First-principles data

Compound  System  Method  Remark  Result
methyl-terminated amorphous SiO₂ with residual OH (2.8 Si-CH₃ and 1.4 OH per nm²), a model of SiOCH  inhibitor layer of benzoic acid (bound by PhCOOH + OH* → C7H5O2* + H2O), supercell area of 1.45 nm²  r2SCAN+rVV10  this method missed its lab check on layers' densities and losses; another form might fill its gaps; one patch of a glass that a learned potential made; the slab may have a lower form; this layer may not form  saturation uptake per unit area, until sites run out or further molecules gain over 0.6 eV less than the first 0.7 molecules per nm²
a-HfO₂ slab with 6.7 surface OH per nm²  inhibitor layer of ethanol (bound by EtOH + OH* → C2H5O* + H2O), supercell area of 1.19 nm²  ωB97M-V//r2SCAN+rVV10  r2SCAN+rVV10 missed its lab check on layers' densities and losses; one patch of a glass that a learned potential made  saturation uptake per unit area, until sites run out or further molecules gain over 0.7 eV less than the first 5.9 molecules per nm²
a-Al₂O₃ slab with 7.2 surface OH per nm²  inhibitor layer of pinacolborane (bound by HBpin + H* → BC6H12O2* + H2), supercell area of 1.11 nm²  rev-vdW-DF2//r2SCAN+rVV10  r2SCAN+rVV10 missed its lab check on layers' densities and losses; one patch of a glass that a learned potential made; the slab has a lower form  saturation uptake per unit area, until sites run out or further molecules gain over 0.6 eV less than the first 2.7 molecules per nm²